crystal	case	functional	remark	result
an adlayer of tmm on Ru(10-15)	1.35 nm² cell, tmm: trimethylenemethane	rev-vdW-DF2	-	mean formation energy per adsorbate (0.7 per nm², against CH4(g) and H2(g)) 1.90 eV; mean formation energy per adsorbate (1.5 per nm², against CH4(g) and H2(g)) 1.98 eV; mean formation energy per adsorbate (3.0 per nm², against CH4(g) and H2(g)) 2.19 eV; mean formation energy per adsorbate (3.7 per nm², against CH4(g) and H2(g)) 2.58 eV
atomic silicon overlayer on the rhodium (111) surface	lateral cell area: 1.01 nm²	RPBE//rev-vdW-DF2	-	mean formation energy per adsorbate (1.0 per nm², against SiH4(g) and H2(g)) -1.06 eV; mean formation energy per adsorbate (4.0 per nm², against SiH4(g) and H2(g)) -1.01 eV; mean formation energy per adsorbate (6.0 per nm², against SiH4(g) and H2(g)) -1.01 eV; mean formation energy per adsorbate (7.9 per nm², against SiH4(g) and H2(g)) -0.98 eV; mean formation energy per adsorbate (9.9 per nm², against SiH4(g) and H2(g)) -0.94 eV; mean formation energy per adsorbate (11.9 per nm², against SiH4(g) and H2(g)) -0.84 eV
adlayer of PtCp on Si-terminated PtSi(011) (axes b < a < c)	lateral cell area: 1.58 nm²	optB88-vdW//rev-vdW-DF2	not checked against measurements; lies above a mixture of thinner and denser layers in rev-vdW-DF2	mean formation energy per adsorbate (1.3 per nm², against Pt(s), CH4(g) and H2(g)) 5.19 eV
an adlayer of N(CH3)2 on Si-terminated tetragonal MoSi2(112)	1.24 nm² cell	rev-vdW-DF2	not checked against measurements; the surface itself rearranges; a forced packing, past saturation	mean formation energy per adsorbate (7.3 per nm², against CH4(g), NH3(g) and H2(g)) 1.90 eV
Co(0001) bearing a Cp adlayer	lateral cell area: 0.85 nm²	RPBE//rev-vdW-DF2	not checked against measurements; a forced packing, past saturation	mean formation energy per adsorbate (4.7 per nm², against CH4(g) and H2(g)) 7.60 eV
CH₃CH(CH₂)CH₃ adlayer on the Al-terminated Al₃Ta(110) surface	lateral cell area: 1.4 nm²	rev-vdW-DF2	not checked against measurements; at best metastable in rev-vdW-DF2; may be far too high, as forms that rebuild the surface were set aside	mean formation energy per adsorbate (6.5 per nm², against CH4(g) and H2(g)) 3.23 eV
Ir(211) slab with a NH₂ adsorbate layer	lateral cell area: 1.09 nm²	rev-vdW-DF2	at best metastable in rev-vdW-DF2	mean formation energy per adsorbate (14.6 per nm², against NH3(g) and H2(g)) 0.06 eV
Cp-covered Al/Sc-terminated Al₃Sc(111)	lateral cell area: 2.03 nm²	RPBE//rev-vdW-DF2	not checked against measurements; the surface itself rearranges; at best metastable in rev-vdW-DF2; a forced packing, past saturation	mean formation energy per adsorbate (3.9 per nm², against CH4(g) and H2(g)) 6.77 eV
atomic P overlayer on the Co-Si co-terminated (110) face of CoSi₂	lateral cell area: 1.21 nm²	rev-vdW-DF2	not checked against measurements; lies above a mixture of thinner and denser layers in rev-vdW-DF2	mean formation energy per adsorbate (7.4 per nm², against PH3(g) and H2(g)) -0.84 eV
adlayer of EtCp on Al/Co-terminated CoAl(110)	lateral cell area: 1.6 nm²	optB88-vdW//rev-vdW-DF2	not checked against measurements; lies above a mixture of thinner and denser layers in rev-vdW-DF2	mean formation energy per adsorbate (3.1 per nm², against CH4(g) and H2(g)) 6.03 eV
Mo(110) slab with a BH adsorbate layer	lateral cell area: 1.12 nm²	rev-vdW-DF2	-	mean formation energy per adsorbate (0.9 per nm², against BH3(g) and H2(g)) -1.66 eV; mean formation energy per adsorbate (5.3 per nm², against BH3(g) and H2(g)) -1.99 eV; mean formation energy per adsorbate (8.0 per nm², against BH3(g) and H2(g)) -1.95 eV; mean formation energy per adsorbate (10.7 per nm², against BH3(g) and H2(g)) -1.93 eV; mean formation energy per adsorbate (14.3 per nm², against BH3(g) and H2(g)) -1.89 eV; mean formation energy per adsorbate (16.9 per nm², against BH3(g) and H2(g)) -1.74 eV
SiH₃ adlayer on the Si-terminated NiSi₂(111) surface	lateral cell area: 1.15 nm²	optB88-vdW//rev-vdW-DF2	not checked against measurements	mean formation energy per adsorbate (7.8 per nm², against SiH4(g) and H2(g)) -0.31 eV; mean formation energy per adsorbate (8.7 per nm², against SiH4(g) and H2(g)) -0.03 eV; mean formation energy per adsorbate (9.5 per nm², against SiH4(g) and H2(g)) 0.22 eV
atomic P adlayer on the Ni/Si-terminated NiSi(010) surface (b < a < c)	lateral cell area: 1.16 nm²	r²SCAN+rVV10//rev-vdW-DF2	not checked against measurements; at best metastable in rev-vdW-DF2	mean formation energy per adsorbate (15.6 per nm², against PH3(g) and H2(g)) -0.53 eV
an adlayer of atomic H on Si/Ti-terminated C54-TiSi2(131) (axes a < b < c)	1.11 nm² cell	RPBE//rev-vdW-DF2	not checked against measurements	mean formation energy per adsorbate (16.3 per nm², against H2(g)) -0.02 eV
adlayer of CoCp on Co/Si-terminated CoSi(100)	lateral cell area: 1.56 nm²	optB88-vdW//rev-vdW-DF2	not checked against measurements; the program warned about an electronic state	mean formation energy per adsorbate (1.3 per nm², against Co(s), CH4(g) and H2(g)) 4.29 eV; mean formation energy per adsorbate (4.5 per nm², against Co(s), CH4(g) and H2(g)) 5.29 eV
an adlayer of MoCp on Mo/N-terminated β-Mo2N(001)	1.08 nm² cell	optB88-vdW//rev-vdW-DF2	not checked against measurements	mean formation energy per adsorbate (0.9 per nm², against Mo(s), CH4(g) and H2(g)) 4.99 eV; mean formation energy per adsorbate (2.8 per nm², against Mo(s), CH4(g) and H2(g)) 4.70 eV; mean formation energy per adsorbate (3.7 per nm², against Mo(s), CH4(g) and H2(g)) 4.91 eV; mean formation energy per adsorbate (4.6 per nm², against Mo(s), CH4(g) and H2(g)) 5.24 eV
Ni(111) slab with a HCOO adsorbate layer	lateral cell area: 0.85 nm²	r²SCAN+rVV10//rev-vdW-DF2	not checked against measurements	mean formation energy per adsorbate (1.2 per nm², against H2O(g), CH4(g) and H2(g)) 1.02 eV; mean formation energy per adsorbate (2.4 per nm², against H2O(g), CH4(g) and H2(g)) 1.00 eV; mean formation energy per adsorbate (3.5 per nm², against H2O(g), CH4(g) and H2(g)) 1.00 eV; mean formation energy per adsorbate (4.7 per nm², against H2O(g), CH4(g) and H2(g)) 0.99 eV; mean formation energy per adsorbate (5.9 per nm², against H2O(g), CH4(g) and H2(g)) 1.03 eV; mean formation energy per adsorbate (7.1 per nm², against H2O(g), CH4(g) and H2(g)) 1.07 eV
Cu(111) bearing a Cp adlayer	lateral cell area: 0.9 nm²	rev-vdW-DF2	not checked against measurements	mean formation energy per adsorbate (1.1 per nm², against CH4(g) and H2(g)) 5.21 eV; mean formation energy per adsorbate (2.2 per nm², against CH4(g) and H2(g)) 5.33 eV; mean formation energy per adsorbate (3.3 per nm², against CH4(g) and H2(g)) 5.44 eV; mean formation energy per adsorbate (4.4 per nm², against CH4(g) and H2(g)) 5.91 eV
layer of OH adsorbed on the silicon-terminated (210) face of HfSi (indexed with b < c < a)	lateral cell area: 1.07 nm²	RPBE//rev-vdW-DF2	not checked against measurements; lies above a mixture of thinner and denser layers in rev-vdW-DF2	mean formation energy per adsorbate (5.6 per nm², against H2O(g) and H2(g)) -0.74 eV; mean formation energy per adsorbate (11.2 per nm², against H2O(g) and H2(g)) -0.46 eV
N(CH₃)₂ adlayer on the Al-terminated RuAl(100) surface	lateral cell area: 1.07 nm²	rev-vdW-DF2	not checked against measurements	mean formation energy per adsorbate (0.9 per nm², against CH4(g), NH3(g) and H2(g)) 0.83 eV; mean formation energy per adsorbate (1.9 per nm², against CH4(g), NH3(g) and H2(g)) 0.81 eV; mean formation energy per adsorbate (2.8 per nm², against CH4(g), NH3(g) and H2(g)) 0.79 eV; mean formation energy per adsorbate (3.7 per nm², against CH4(g), NH3(g) and H2(g)) 0.88 eV; mean formation energy per adsorbate (4.7 per nm², against CH4(g), NH3(g) and H2(g)) 0.93 eV; mean formation energy per adsorbate (5.6 per nm², against CH4(g), NH3(g) and H2(g)) 1.26 eV
atomic Cl overlayer on the Al-Rh co-terminated (110) face of RhAl	lateral cell area: 1.01 nm²	optB88-vdW//rev-vdW-DF2	not checked against measurements	mean formation energy per adsorbate (8.9 per nm², against Cl2(g)) -1.85 eV; mean formation energy per adsorbate (11.9 per nm², against Cl2(g)) -1.37 eV
an adlayer of CH3CH(CH2)CH3 on Al-terminated Al3Ti(110)	1.4 nm² cell	RPBE//rev-vdW-DF2	not checked against measurements; at best metastable in rev-vdW-DF2; may be far too high, as forms that rebuild the surface were set aside	mean formation energy per adsorbate (6.4 per nm², against CH4(g) and H2(g)) 5.03 eV
NH₂ adsorbed on Al-terminated θ-CuAl₂(001)	lateral cell area: 1.46 nm²	rev-vdW-DF2	not checked against measurements; the surface itself rearranges; at best metastable in rev-vdW-DF2; may be far too high, as forms that rebuild the surface were set aside	mean formation energy per adsorbate (14.4 per nm², against NH3(g) and H2(g)) -0.62 eV
OH adlayer on the Si-terminated Mo₃Si(110) surface	lateral cell area: 1.35 nm²	rev-vdW-DF2	not checked against measurements; the surface itself rearranges	mean formation energy per adsorbate (11.8 per nm², against H2O(g) and H2(g)) -0.85 eV; mean formation energy per adsorbate (14.8 per nm², against H2O(g) and H2(g)) -0.75 eV; mean formation energy per adsorbate (20.7 per nm², against H2O(g) and H2(g)) -0.57 eV
Si-terminated TiSi(210) (lattice parameters b < c < a) covered with atomic nitrogen	lateral cell area: 0.97 nm²	optB88-vdW//rev-vdW-DF2	not checked against measurements; the surface itself rearranges; the thin slab's top layer has slid	mean formation energy per adsorbate (14.4 per nm², against N2(g)) -1.06 eV
adlayer of Cp on Si-terminated ZrSi2(021) (axes c < a < b)	lateral cell area: 1.53 nm²	r²SCAN+rVV10//rev-vdW-DF2	not checked against measurements; at best metastable in rev-vdW-DF2; a forced packing, past saturation	mean formation energy per adsorbate (6.6 per nm², against CH4(g) and H2(g)) 7.21 eV
OH/IrSi(011), Si-terminated (axes b < a < c)	lateral cell area: 1.57 nm²	rev-vdW-DF2	not checked against measurements; the surface itself rearranges; lies above a mixture of thinner and denser layers in rev-vdW-DF2; the thin slab's top layer has slid	mean formation energy per adsorbate (15.3 per nm², against H2O(g) and H2(g)) -0.46 eV